TaB2 [P6/mmm, hexagonal], single additional Co atom, on a B site, having kicked out the B atom by r2SCAN → local magnetic moment on Co 0 μ_B, defect relaxation volume 17.0 Å³, minimum Co-B distance 1.90 Å